Simulation summary

Zn3MgTeS2Se [Amm2] by r2SCAN+rVV10 => formation energy from the elements -0.92 eV per atom
GaIn6P2As5 [R3m] by HSE06 => calculated minimum direct band gap 0.545 eV